DFT results

P6/mmm YbSi2(11-20)/P-3m1 Mg3Sb2(10-11) | r2SCAN+rVV10 | shortest distance across 2.68 Å | interface dipole 0.265 eV
Pnma GdGaO3(001)/Immm Rb2PtS2(001) | r2SCAN+rVV10 | work of separation 0.369 J/m² | shortest distance across 2.87 Å | interface dipole 0.808 eV
P21 Te2O5(001) on Pnma LaCrO3(110) | r2SCAN+rVV10 | work of separation 2.05 J/m² | shortest distance across 1.94 Å
Mg contact on AlGaAs2(110) | r2SCAN with HSE06 band edges (remark: this method failed a lab check: a barrier's change between two contacts on one III–V crystal; this method failed a lab check: a barrier's change between two nitrides or other such compounds on Si or Ge) | electron barrier 0.752 eV | hole barrier 0.987 eV
R-3m CuAlO2(01-12)/Cmc2_1 BaZnF4(010) heterojunction | r2SCAN+rVV10 with HSE06 band edges | valence offset (film less substrate) 4.41 eV | conduction offset (film less substrate) 0.739 eV
C2/m Sb2AsS2(20-1) on F-43m InP(100) | r2SCAN+rVV10 | work of separation 0.650 J/m² | shortest distance across 2.55 Å | interface dipole -0.252 eV
Pm-3m ScPt3(100) on I-42d CaGeN2(001) | r2SCAN+rVV10 | shortest distance across 2.12 Å | interface dipole 1.26 eV
Fm-3m BaF2(110)/I-42d AgGaS2(101) | r2SCAN+rVV10 | work of separation 0.612 J/m² | shortest distance across 1.84 Å | interface dipole -2.29 eV
ZrSSe/PtSeTe vdW heterojunction | HSE06 with r2SCAN's spin-orbit shift (remark: unreliable, as it has next to no gap) | calculated lower sheet's gap 1.13 eV | calculated upper sheet's gap 1.38 eV
W2B (I4/mcm) | r2SCAN | work of adhesion to MgO(001) by r2SCAN 0.56 J/m²
Fm-3m Al(100)/Cmc2_1 Cs2S3(110) | r2SCAN+rVV10 | shortest distance across 2.27 Å | interface dipole 0.947 eV
Fd-3m Si(110)/Pnma CaZrO3(010) heterojunction | r2SCAN+rVV10 with HSE06 band edges | valence offset (film less substrate) 3.78 eV | conduction offset (film less substrate) -0.740 eV
Na2O(110) covered by Ir(111) | r2SCAN+rVV10 | spacing 2.31 Å
F-43m ScNiBi(110)/P2_1/m ZrS3(001) | r2SCAN+rVV10 | work of separation 1.16 J/m² | shortest distance across 2.19 Å | interface dipole -1.05 eV
Im-3m Fe(111)/P4/mmm MnIr(110) | r2SCAN+rVV10 | work of separation 4.09 J/m² | shortest distance across 2.35 Å | contact potential -1.01 eV
Pm-3m TmAu(110)/Fm-3m Ir(111) | r2SCAN+rVV10 | work of separation 4.00 J/m² | shortest distance across 2.58 Å | contact potential -2.02 eV